Simulation summary

Y5RuSn2 [Pnma] by r2SCAN meta-GGA -> computed band gap with SOC 0.00 eV
Pd8TeSe2 [C2/m] by HSE06 hybrid DFT -> computed band gap with SOC 0.00 eV
MoNi3Pt4 [I4/mmm] by r2SCAN meta-GGA -> computed band gap with SOC 0.00 eV
Fe4RuIr5 [P4/mmm] by r2SCAN meta-GGA -> computed band gap with SOC 0.00 eV
Ta4NbMo3 [Pmmm] by r2SCAN meta-GGA -> computed band gap with SOC 0.00 eV
La3Sc7Pt4 [C2/m] by r2SCAN meta-GGA -> computed band gap with SOC 0.00 eV
Pd5Pt2Cu5 [C2/m] by r2SCAN meta-GGA -> computed band gap with SOC 0.00 eV
Pd4GaBi5 [C2/m] by r2SCAN meta-GGA -> computed band gap with SOC 0.00 eV
PtAgSb [F-43m] by r2SCAN meta-GGA -> computed band gap with SOC 0.00 eV
Ba2Sn2Sb3 [C2/m] by HSE06 hybrid DFT -> computed band gap with SOC 0.00 eV
BiPdSnO6 [P-31c] by HSE06 hybrid DFT -> computed band gap with SOC 0.00 eV
Heusler Pd2HfAl [Fm-3m] by r2SCAN meta-GGA -> computed band gap with SOC 0.00 eV [observed: band gap = 0 eV (L2_1, a metal, no gap)]
Ta3VW6 [P21/m] by r2SCAN meta-GGA -> computed band gap with SOC 0.00 eV
Ca7Sn3N2 [Cmmm] by HSE06 hybrid DFT -> computed band gap with SOC 0.00 eV
trizinc diantimonide [P-421m] by HSE06 hybrid DFT -> computed band gap with SOC 0.00 eV
Pt4AlSi [P4/mmm] by r2SCAN meta-GGA -> computed band gap with SOC 0.00 eV